DFT results

Formula  Symmetry  Functional  Shear modulus [GPa]  Young's modulus [GPa]
CoZn2Ga2  Pn-3m, No. 224  r2SCAN  45  117
Ta3B4  Immm, No. 71  PBE  211  511